First-principles data

crystal; system; functional; remark; result
reaction Ru(C6H6)(chd)(g) + 5 CH3CH(CH3)OH(g) → Ru(s) + 5 CH3C(CH3)O(g) + 6 C2H4(g); chd: 1,3-cyclohexadiene; r2SCAN+rVV10//rev-vdW-DF2; this method missed its lab check, putting depositions too far uphill; "electronic reaction energy 4.56 eV; reaction free energy with each gas at 1 bar (200 °C) -0.64 eV; reaction free energy with each gas at 1 bar (300 °C) -1.58 eV; reaction free energy with each gas at 1 bar (400 °C) -2.53 eV"
Ir(111)-(2×2)-O (θ = 1/4, fcc sites); "Cl atom (in Cl3Si; bonded to Si; one of 2 alike) of reacted SiCl4 (split into Cl3Si (on Ir and O) and Cl (on Ir)), coverage 0.98 × 10¹⁴ cm⁻²"; r2SCAN ΔSCF on r2SCAN+rVV10 geometries; "its lab check passed, but had no case like this; other products may be lower"; core-level Cl 2p3/2 binding energy (from the Fermi level, calibrated to one measured line) 199.35 eV